PBEsol on HSE06 geometries gives the complex formed by a Ta atom occupying a Zr lattice site and an O monovacancy (Ta_{Zr}–V_{O}) in monoclinic O2Zr (#14) (charge 0, spin 1/2, on the O site with 4 Zr at a mean 2.21 Å, about C1 symmetry, nucleus: Zr with 7 O at 2.04 to 2.27 Å, 3.58 Å from the atom with the most spin) (remark: hardly checked against measurements for such a metal; the isotropic part is numerically unsure by about 3 MHz; the isotropic part lacks core polarization) a ⁹¹Zr isotropic hyperfine coupling constant of -4.30 MHz.

HSE06 hybrid DFT predicts that the Cr interstitial (Cr_{i}) in orthorhombic Sb2Se3 (#62) has a d_NN(Cr–Se) at q = +3 of 2.51 angstrom, a d_NN(Cr–Se) at q = +2 of 2.51 angstrom, a d_NN(Cr–Se) at q = 0 of 2.47 angstrom, a d_NN(Cr–Se) at q = -1 of 2.42 angstrom, a d_NN(Cr–Se) at q = -3 of 2.43 angstrom and a d_NN(Cr–Se) at q = -4 of 2.47 angstrom.

r2SCAN on HSE06 geometries predicts that the Rh interstitial (Rh_{i}) in baddeleyite-type HfO2 (charge +2, spin 1/2, about Ci symmetry, nucleus: Hf with 7 O at 2.02 to 2.29 Å, 4.72 Å from the atom with the most spin, mean of 2 alike) (remark: hardly checked against measurements for such a metal; the isotropic part lacks core polarization) has an isotropic component of the ¹⁷⁷Hf hyperfine tensor of 6.99 MHz and an axial part (A∥ − A_iso)/2 of the ¹⁷⁷Hf hyperfine tensor of 1.38 MHz.

optB86b-vdW predicts that a 6L MoS2 stack with AbA BcB CaC BcB CaC BcB stacking (atomic planes listed from the bottom, A/B/C for anions and a/b/c for cations) (remark: not checked against measurements) has a vertical distance between the adjacent surface atomic planes of layers 1 and 2, counted from the bottom of 3.037 angstrom, a vertical distance between the adjacent surface atomic planes of layers 2 and 3, counted from the bottom of 3.035 angstrom, a vertical distance between the adjacent surface atomic planes of layers 3 and 4, counted from the bottom of 3.036 angstrom, a vertical distance between the adjacent surface atomic planes of layers 4 and 5, counted from the bottom of 3.036 angstrom and a vertical distance between the adjacent surface atomic planes of layers 5 and 6, counted from the bottom of 3.037 angstrom.

LAK on r2SCAN+rVV10 geometries gives cadmium-doped γ-InSe, R3m, with Cd substituting for 6.25% of the In atoms (1.1×10²¹ /cm³) (bulk layered crystal, periodic neutral dopants, site beside 3 Se and 1 In (lower half of its layer, along z), undoped r2SCAN+rVV10 lattice, site symmetry 3m, no SOC) (remark: not checked against measurements; another form is close in energy, and other methods may prefer it) a ratio of free-hole concentration to dopant concentration of 1.

r2SCAN+rVV10 gives the band of the O-H stretch of OH bonded to two Zn (mixed with the O-H stretch of OH bonded to Ga and In; one mode per cell) at the reacting site after the step O-H* + O-SiH3* → (O)2SiH2* + H2 (earlier: SiH3(NiPr2) binds at O-H and loses NiPr2 as HNiPr2) on amorphous InGaZnO4 surface model (OH coverage = 6.9 nm⁻²) (cell area 1.2 nm²) (remark: one small patch, and a learned potential made the glass; the product may have lower forms) a ⟨d⟩ of the stretching bonds of 0.964 angstrom, a Cartesian spring constant between the bonded atoms along the internuclear axis of 49.0 eV/Å² and a participation of the named motion in the band of 80 %.

r2SCAN on r2SCAN+rVV10 geometries gives one H2 molecule in amorphous GeSe2 (at one cell's lowest site, centred 3.24 Å from the nearest atom of the undisturbed glass, closest contact H to Se 3.01 Å) (remark: not checked against measurements; a learned potential made the glass) a solution energy E_sol (gas-phase reference, negative = bound) of -0.03 eV.

r2SCAN+rVV10//rev-vdW-DF2 gives the reaction cyclo[CH(SiCl3)CHCHCHCH]* → (Cp)* + SiCl3* on Si-terminated Mo5Si3(110) (remark: not checked against measurements) a reaction energy with each species adsorbed separately of 0.03 eV.